DFT results

* CY (No. 139): r2SCAN+rVV10 magnetic moment 0.00 μB/atom
* SSc₂Te₂ (No. 166): r2SCAN+rVV10 magnetic moment 0.00 μB/atom
* B₃C₂Os₂Re₂Sc (No. 194): r2SCAN magnetic moment 0.00 μB/atom
* CrHfNSe₂ (No. 12): r2SCAN+rVV10 magnetic moment 0.00 μB/atom
* Nb₂O₅Sr₂ (No. 123): r2SCAN magnetic moment 0.08 μB/atom
* InMo₂N₃ (No. 63): r2SCAN (remark: the magnetic order is undecided) magnetic moment 0.00 μB/atom
* GeMoO₄ (No. 109): r2SCAN+U magnetic moment 0.33 μB/atom
* MnFe5B3 (P4/mbm): r2SCAN magnetic moment 1.61 μB/atom
* Zn2TiTe4 (Pnnm): r2SCAN+rVV10 magnetic moment 0.00 μB/atom
* CuF₂LiNaO (No. 14): r2SCAN (remark: the magnetic order is undecided) magnetic moment 0.06 μB/atom
* AgNbO3 (C2/m): r2SCAN magnetic moment 0.00 μB/atom
* Au₃BiCaF₂ (No. 11): r2SCAN magnetic moment 0.00 μB/atom
* YMo2N5 (Cmm2): r2SCAN magnetic moment 0.00 μB/atom
* HfO₆Zr₂ (No. 61): r2SCAN magnetic moment 0.00 μB/atom
* GeInSi (No. 12): r2SCAN magnetic moment 0.00 μB/atom
* Ba₂CrFeO₅ (No. 129): r2SCAN+U (remark: the magnetic order is undecided) magnetic moment 0.22 μB/atom
* B₂Mg₄Sn (No. 8): r2SCAN magnetic moment 0.00 μB/atom
* HfO₄Zn₂ (No. 91): r2SCAN magnetic moment 0.00 μB/atom
* ZnAl2SiO6 (Imma): r2SCAN magnetic moment 0.00 μB/atom
* MoO₄P (No. 63): r2SCAN+U magnetic moment 0.00 μB/atom
* Al₅BiP₄ (No. 29): r2SCAN+rVV10 magnetic moment 0.00 μB/atom
* NbO (No. 83): r2SCAN (remark: the magnetic order is undecided) magnetic moment 0.07 μB/atom
* Ti5C2S (Pmmn): r2SCAN (remark: the magnetic order is undecided) magnetic moment 0.03 μB/atom
* Ba5Sb4 (Cmce): r2SCAN+rVV10 magnetic moment 0.00 μB/atom